Calculated properties

compound	space group	system	functional	remark	result
rutile GeO2	-	Al-for-Ge substitution paired with a missing O atom (Al_{Ge}–v_{O}), charge 0, spin 1/2, about C2v symmetry, nucleus: Ge with 6 O at 1.86 to 1.93 Å, 3.41 Å from the atom with the most spin	PBEsol on HSE06 geometries	this charge is never the stable one	germanium-73 quadrupole coupling constant (QCC) 12.6 MHz; integrated spin magnetization in the atom's Voronoi volume 0.021 electrons
bare amorphous Al2O3	-	surface Al atom (bonded to 4 O; 2.4 Å below the adsorbate-free surface's top heavy atom) beside intact adsorbed ZnEt2, coverage 0.90 per nm²	HSE06 ΔSCF on r²SCAN+rVV10 geometries	its lab check passed, but had no case like this; one small patch, and a learned potential made the glass; at best metastable, as a reacted form is lower; a bond of the surface opens	Al 2p3/2 relative binding energy (substrate line set to zero) 0.17 eV
reaction W((CH3)3CN)2(N(CH3)2)2* → W((CH3)3CN)(N(CH3)2)2* + (CH3)3CN* on Si-terminated tetragonal WSi2(112)	-	-	harmonic transition-state theory on rev-vdW-DF2	this method missed its lab check on barriers	base-10 logarithm of the forward reaction rate constant in s⁻¹ at 200 °C -8.8; base-10 logarithm of the forward reaction rate constant in s⁻¹ at 300 °C -5.1; base-10 logarithm of the forward reaction rate constant in s⁻¹ at 400 °C -2.4; log10 of the reverse reaction rate per site in s⁻¹ at unit coverages and 300 °C -15.7; log10 γ at 300 °C, γ = reaction probability per gas-surface collision -1.9
tetragonal O3SrTi	-	Pt-for-Ti substitution (Pt_{Ti}), charge -1, spin 1/2, about C1 symmetry, nucleus: Ti with 6 O at 1.79 to 2.03 Å, 3.93 Å from the atom with the most spin	PBEsol on HSE06 geometries	some of the distortion may be the host's own	integrated spin magnetization in the atom's Voronoi volume 0.060 electrons
O4SiZr	I4_1/amd	La-for-Zr substitution paired with a missing O atom (La_{Zr}–v_{O}), charge +2, spin 1/2, about C1 symmetry, nucleus: La with 7 O at 2.28 to 2.44 Å, part of the defect, 4.85 Å from the atom with the most spin	PBEsol on HSE06 geometries	the defect's images may have set the spin's place; the isotropic part lacks core polarization	¹³⁹La Fermi contact hyperfine coupling 8.34 MHz; anisotropic ¹³⁹La hyperfine coupling constant b (A∥ = a + 2b) 14.7 MHz
monoclinic O2Zr	-	Sb-for-Zr substitution (Sb_{Zr}), net magnetization 1 μB (q = 0), 0 μB (q = -1)	HSE06	one charge is never the lowest (negative U); such values missed their lab check	Franck–Condon relaxation energy in charge state 0 after a vertical transition from charge state -1 1.11 eV; mean number of phonons emitted (Huang–Rhys factor) on relaxing in charge state 0 from the charge -1 geometry 23; ħΩ (charge 0, 0/-1 configuration coordinate) 41 meV; Franck–Condon relaxation energy in charge state -1 after a vertical transition from charge state 0 1.18 eV; mean number of phonons emitted (Huang–Rhys factor) on relaxing in charge state -1 from the charge 0 geometry 26; ħΩ (charge -1, 0/-1 configuration coordinate) 39 meV
SiO2 on the {0001} faces of 4H-SiC	-	Si atom (bonded to 3 C at 1.87 to 1.90 Å and 1 S at 2.27 Å; bonded to the added S; 0.8 Å into the 4H-SiC from the interface at the Si face (0001) of 4H-SiC) at a Si dangling bond (backed by three C) with added SH (charge 0; 0.8 Å into the amorphous SiO2 from the interface at the Si face (0001) of 4H-SiC) in a stack	r²SCAN ΔSCF on HSE06 geometries	atoms' shifts narrowly missed their lab check; one small model of the interface; the frozen core made Si's shifts 12% too large in test molecules	Si 2p CLS vs. the mean BE inside defect-free 4H-SiC 0.69 eV
clean (10-10) surface of wurtzite ZnO	-	surface O atom (bonded to 4 Zn; 0.2 Å below the adsorbate-free surface's top heavy atom; one of 2 alike) beside reacted MoO2Cl2 (split into ClMoO2 (on O and Zn) and Cl (on Zn)), adsorption density 0.75 nm⁻²	r²SCAN on r²SCAN+rVV10 geometries	other products may be lower	ground-state QTAIM charge of O -1.27 e; Bader charge on O in the core-hole state, including the charge of the hole -0.80 e; range of initial-state O 1s core-level shifts among like atoms (max − min) 0.12 eV
amorphous In-Zn oxide (In:Zn = 5:1)	-	Zn atom (bonded to 5 O; 3.18 Å from the defect) at an O vacancy (charge +2; the missing O was bonded to 2 In and 1 Zn; nearest metals Zn at 2.3 Å, In at 2.5 Å, In at 2.9 Å, Zn at 3.2 Å and In at 3.2 Å)	HSE06 on r²SCAN geometries	such values missed their lab check; a learned potential made the glass; the sign means little, as η is near 1	⁶⁷Zn NMR quadrupolar coupling parameter C_Q 11.6 MHz
GaInO4Zn	-	primary knock-on oxygen atom, layered, Ga/Zn-ordered structure, axes b < a < c, bonded to 3 In and 1 Zn, 182-atom cell at 0 K, kicked along [0.04 1 0.49], 31° from pointing at a bonded neighbour, on a line that passes 1.1 Å from the O atom 2.6 Å ahead	r²SCAN molecular dynamics	-	maximum PKA displacement at a recoil energy of 11.9 eV 1.19 Å; maximum PKA displacement at a recoil energy of 17.2 eV 2.27 Å
amorphous 2:1:2 indium-gallium-zinc oxide	-	O atom (neighbours Ga at 1.93 Å (which has 5 O), Zn at 2.00 Å (4 O), In at 2.10 Å (5 O)), defect-free quenched configuration #7, spectral broadening 1 eV, measured ZnO peak used as the energy calibration standard	r²SCAN with half a core hole	not checked against measurements; a learned potential made the glass	O K-edge absorption intensity at the top of peak 1 of 3 (as a cross section) 0.95 Mb; O K-edge XAS intensity at the top of peak 2 of 3 (as a cross section) 0.95 Mb; O K-edge XANES intensity at the top of peak 3 of 3 (as a cross section) 0.74 Mb
amorphous In-Zn-O with In:Zn = 1:3	-	In atom (with a share of the trapped electrons; neighbours O at 2.19, 2.24, 2.24 and 2.34 Å; nearest metal Zn at 2.78 Å; 2.46 Å from the defect) at interstitial H (charge -1; as a hydroxyl; nearest metals In at 2.5 Å, Zn at 2.5 Å, Zn at 2.6 Å, Zn at 2.6 Å and Zn at 2.7 Å)	r²SCAN	a learned potential made the glass; it may ionize in a larger cell; metals trap two of the electrons, and in HSE06 such forms are almost never as stable as charge +1; includes a lasting rearrangement of the glass	number of s electrons gained within the atom's sphere on introducing the defect 0.20